When a neutral missing As atom in SrRh₆GeAs₃ (#187) (33-atom cell, from the pure elements) is calculated with r2SCAN, the formation energy E_f is 2.9 eV.
When the Zr₂TaRh(110) surface (#123) (9.3 Å film) is calculated with WC (remark: doubtful: it includes the strain energy of another functional's geometry), the surface energy γ is 2.0 J m-2.
When a neutral As vacancy (site 1 of 2) in Sc6SbAs3S2 (P-1) (36-atom cell) is calculated with HSE06, the mean density of states in a window of roughly ±0.4 eV centred on E_F is 0.312 states/eV per atom.
We ran r2SCAN on neutral C at an interstitial site in Ba₆RhSb₂ (#157) (27-atom cell, from the pure elements) (remark: doubtful: it includes the strain energy of another functional's geometry) and found that its formation energy E_f is 0.4 eV.
We ran r2SCAN on the face-centered cubic palladium(311) surface (10.5 Å film) and found that its mean density of states in a window of roughly ±0.2 eV centred on E_F is 2.044 states/eV per atom.
When MgCu2-type CeNi₂ is calculated with LDA (VWN), the mean density of states in a window of roughly ±0.4 eV centred on E_F is 2.115 states/eV per atom.
When a substitutional Cd impurity at the Mg site in MgLaNi₄ (#216) (1 in 4) is calculated with PBEsol, the mean density of states in a window of roughly ±0.4 eV centred on E_F is 0.875 states/eV per atom.
We ran DD-r2SCANH on a substitutional Sb impurity at the Se site (site 2 of 2) in ordered PbS₀.₁₂₅Se₀.₇₅Te₀.₁₂₅ (#65) (1 in 12) (remark: doubtful) and found that its cell spin magnetic moment is 0.250 Bohr magnetons and its largest on-site spin moment is 0.086 Bohr magnetons.
When a substitutional Te impurity at the S site (site 2 of 2) in SrB₂S₄ (#10) (1 in 16) is calculated with TASK, the calculated maximum bandgap in the neighbourhood of the Fermi energy is 2.778 eV and the calculated electronic gap between occupied and empty levels is 2.778 eV.
We ran r2SCAN+D4 on a substitutional Si impurity at the N site in InGaNSb (#31) (1 in 8) and found that its mean density of states in a window of roughly ±0.4 eV centred on E_F is 0.097 states/eV per atom.
We ran HSE06 on a neutral In interstitial in In4Al4As3Sb5 (Cm) (32-atom cell) and found that its calculated maximum bandgap in the neighbourhood of the Fermi energy is 0.385 eV and its calculated electronic gap between occupied and empty levels is 0.000 eV.
When a substitutional O impurity at the P site (site 2 of 3) in ordered AlP₀.₆As₀.₂Sb₀.₂ (#160) (1 in 12) is calculated with PBEsol (remark: doubtful), the cell spin magnetic moment is 0.333 Bohr magnetons and the largest on-site spin moment is 0.048 Bohr magnetons.